Q: What does rev-vdW-DF2 give for the band of the rock of CH3 bonded to N (the lower in wavenumber of 2 such; 4 modes per cell) at the reacting site after the step O-H* + Hf(NEtMe)4 → O-Hf(NEtMe)3* + HNEtMe on α-cristobalite SiO2(101) surface with 4.9 single silanol groups per nm² (cell area 1.6 nm²) (remark: such values missed their lab check in r2SCAN+rVV10; the product may have lower forms)?
A: The harmonic vibrational frequency (intensity-weighted average) is 1089 1/cm.

Q: What does r2SCAN+rVV10 give for the band of the Si-B stretch of BH2 bonded to Si (mixed with the motion of the slab's own bonds; one mode per cell) at the reacting site after the step BH3(g) → BH2* + H* (at two bonded surface atoms (bare Si and bare Si)) on Si(110) covered with hydrogen except at the reacting site (cell area 1.3 nm²) (remark: the product may have lower forms)?
A: The harmonic frequency is 674 1/cm and the harmonic vibrational frequency upon H-to-D isotopic substitution is 626 1/cm.